Simulation summary

Within r2SCAN+rVV10, C22H24La2O16 (P-1) is found to have a nearest-neighbour bond length d(H–O) of 0.98 Å, a nearest-neighbour bond length d(H–C) of 1.08 Å, a nearest-neighbour bond length d(C–O) of 1.25 Å, a nearest-neighbour C–C distance of 1.39 Å and a nearest-neighbour bond length d(La–O) of 2.36 Å.